First-principles data

rev-vdW-DF2 gives an ordered monolayer of the phosphonic acid C11H25O3P (R-PO(OH)2 → RPO3H* + H*, R = undecyl, H* on a surface anion) on bare AlN(10-10) (4.32 molecules per nm², 2 per cell) (remark: this kind of calculation missed its lab check; protons moved, so the layer isn't quite the equation's product; the molecules pull a cation off the surface, and may etch it) a coating thickness t (highest atom of the surface before coating to highest atom of the monolayer, H ignored) of 14.3 Å.